{"compound": "Zn5STe4", "space_group": "R3m", "method": "DFT-HSE06", "theoretical Eg^dir [eV]": 1.463, "harmonic mean of the directional hole effective masses [m_0]": 0.268}